Simulation summary

rhombohedral HgNa₂K₂As₂(112̄0) surface in R3̄m, #166, 5.3 Å slab; PET-OMAD-S (machine-learned potential); surface energy 0.23 J/m²
orthorhombic TiV₂O₅(001) surface in Cmcm, #63, 4.9 Å slab; r2SCAN+D3(BJ)-ATM (remark: doubtful: it includes the strain energy of another functional's geometry); surface energy 1.44 J/m²
tetragonal Ni₂Nb(001) surface in I4/mmm, #139, 15.6 Å slab; HSE06 hybrid DFT (remark: doubtful: it includes the strain energy of another functional's geometry); surface energy 2.57 J/m²
hexagonal RhTiP(101̄0) surface in P6̄2m, #189, 10.8 Å slab; DFT (PBEsol); surface energy 2.55 J/m²
MgSc2B6 in P6/mmm, (10-10) surface, 14.0 Å film; DFT (PBEsol); surface energy 3.11 J/m²
HfAlC2 in P4/mmm, (110) surface, 13.5 Å film; r2SCAN+SOC; surface energy 1.35 J/m²
orthorhombic TiZrN(100) surface in Pmn2₁, #31, 7.9 Å slab; DFT-LDA (remark: doubtful: it includes the strain energy of another functional's geometry); surface energy 2.78 J/m²
hexagonal Ag₆Y₂Ca(101̄0) surface in P6/mmm, #191, 21.0 Å slab; PET-OMat-S (machine-learned potential); surface energy 0.85 J/m²